Relaxed structures from a DFT study of the etch step (*Si)(*SiH)SiCl2 + Cl(g) → (*SiH)SiCl3 + *Si• (Cl• breaking the Si-Si back bond; once the site has reacted with 1 HCl) on Si(110), with one H on each top Si atom

They can include metastable forms and reference structures, such as a clean host or a free molecule. Learned potentials proposed many of the starting structures, and made any amorphous part.

A slab (Cl3H24Si60, net moment 1 μB), relaxed in r2SCAN+rVV10 with the first 24 atoms held:
87
Lattice="11.531 0 0 0 10.8715 0 0 0 25" pbc="T T F"
H 0 0.874 6
H 3.844 0.874 6
H 7.687 0.874 6
H 1.922 3.203 6
H 5.766 3.203 6
H 9.609 3.203 6
H 0 6.309 6
H 3.844 6.309 6
H 7.687 6.309 6
H 1.922 8.639 6
H 5.766 8.639 6
H 9.609 8.639 6
Si 0 0 7.214
Si 3.844 0 7.214
Si 7.687 0 7.214
Si 1.922 4.077 7.214
Si 5.766 4.077 7.214
Si 9.609 4.077 7.214
Si 0 5.436 7.214
Si 3.844 5.436 7.214
Si 7.687 5.436 7.214
Si 1.922 9.513 7.214
Si 5.766 9.513 7.214
Si 9.609 9.513 7.214
Si 0.018 1.375 9.111
Si 3.851 1.363 9.144
Si 7.672 1.368 9.125
Si 1.936 2.723 9.127
Si 9.607 2.699 9.11
Si -0.001 6.793 9.119
Si 3.849 6.781 9.138
Si 7.674 6.786 9.121
Si 1.928 8.148 9.121
Si 5.758 8.157 9.127
Si 9.601 8.153 9.125
Si 5.763 2.737 9.177
Si 0.024 0.032 11.025
Si 9.602 4.039 11.025
Si 7.693 5.403 11.021
Si 11.52 5.391 11.004
Si 1.934 9.522 11.023
Si 5.75 9.531 11.035
Si 9.617 9.598 10.982
Si 3.837 0.028 11.087
Si 7.662 0.034 11.054
Si 1.927 4.047 11.072
Si 3.848 5.4 11.056
Si 5.76 4.041 11.182
Si 11.506 6.82 12.839
Si 7.792 6.907 12.795
Si 1.922 8.091 12.875
Si 5.804 8.128 12.905
Si 9.668 8.265 12.868
Si 7.668 1.34 13.027
Si 11.518 1.346 12.979
Si 1.905 2.708 13.021
Si 9.59 2.704 12.963
Si 3.878 6.77 12.96
Si 3.803 1.289 13.106
Si 5.721 2.669 13.181
H 6.501 5.06 14.499
Si 7.865 5.674 14.733
Si 9.613 4.139 14.815
Si 11.465 5.549 14.771
Si 1.846 9.346 14.813
Si 1.789 4.169 14.881
Si 3.762 5.422 14.878
Si 5.798 9.393 14.855
Si 9.621 9.502 14.863
Si 3.797 10.588 14.9
Si 0.02 10.818 14.868
Si 7.676 10.8 14.905
Si 5.372 3.777 15.335
H 7.767 6.536 15.938
H 11.439 6.418 15.985
H 1.781 8.44 15.999
H 5.839 8.473 16.03
H 9.645 8.555 16.017
H 0.09 0.799 16.093
H 7.654 0.786 16.128
H 9.646 3.344 16.074
H 1.559 3.384 16.12
H 3.719 0.244 16.276
Cl 4.114 2.593 16.522
Cl 6.833 3.84 16.84
H 3.814 6.58 16.931
Cl 3.847 7.145 18.114

A slab (Cl3H24Si60, net moment 1 μB), relaxed in r2SCAN+rVV10 with the first 24 atoms held:
87
Lattice="11.531 0 0 0 10.8715 0 0 0 25" pbc="T T F"
H 0 0.874 6
H 3.844 0.874 6
H 7.687 0.874 6
H 1.922 3.203 6
H 5.766 3.203 6
H 9.609 3.203 6
H 0 6.309 6
H 3.844 6.309 6
H 7.687 6.309 6
H 1.922 8.639 6
H 5.766 8.639 6
H 9.609 8.639 6
Si 0 0 7.214
Si 3.844 0 7.214
Si 7.687 0 7.214
Si 1.922 4.077 7.214
Si 5.766 4.077 7.214
Si 9.609 4.077 7.214
Si 0 5.436 7.214
Si 3.844 5.436 7.214
Si 7.687 5.436 7.214
Si 1.922 9.513 7.214
Si 5.766 9.513 7.214
Si 9.609 9.513 7.214
Si 0.008 1.361 9.125
Si 3.842 1.357 9.133
Si 7.685 1.357 9.131
Si 1.927 2.722 9.124
Si 5.765 2.716 9.126
Si 9.611 2.713 9.126
Si 0 6.794 9.128
Si 3.843 6.789 9.148
Si 7.684 6.8 9.118
Si 1.923 8.151 9.132
Si 5.76 8.153 9.128
Si 9.61 8.152 9.123
Si 1.921 4.083 11.039
Si 5.77 4.083 11.047
Si 9.605 4.081 11.036
Si 7.69 5.443 11.031
Si 11.529 5.437 11.048
Si 5.752 9.508 11.049
Si 9.619 9.522 11.03
Si 0.008 10.87 11.039
Si 7.68 10.858 11.044
Si 3.849 5.432 11.086
Si 1.921 9.491 11.065
Si 3.834 10.866 11.051
Si 11.515 1.369 12.945
Si 1.911 2.715 12.939
Si 5.758 2.66 12.892
Si 9.585 2.712 12.943
Si 7.718 6.838 12.915
Si 9.639 8.179 12.948
Si 7.68 1.343 12.97
Si 3.827 1.356 12.979
Si 0.001 6.779 12.98
Si 3.888 6.769 13.037
Si 1.938 8.127 12.998
Si 5.781 8.166 12.982
Si 11.519 0.021 14.858
Si 1.821 4.029 14.865
Si 9.526 4.052 14.857
Si 11.447 5.378 14.872
Si 7.773 5.584 14.87
Si 1.897 9.541 14.878
Si 5.76 9.532 14.892
Si 9.615 9.531 14.869
Si 3.828 10.862 14.888
Si 7.688 10.863 14.891
H 6.436 4.957 15.035
Si 3.475 5.673 15.113
H 2.736 6.749 15.846
H 1.819 3.114 16.042
H 8.009 6.526 15.996
H 3.808 0.856 16.103
H 7.704 0.875 16.095
H 11.523 0.893 16.071
H 9.511 3.196 16.08
H 11.476 6.231 16.098
H 5.753 8.645 16.094
H 1.851 8.736 16.133
H 9.642 8.656 16.08
Cl 5.548 3.12 16.927
Si 4.596 4.935 17.04
Cl 5.851 6.27 17.949
Cl 3.031 4.687 18.351
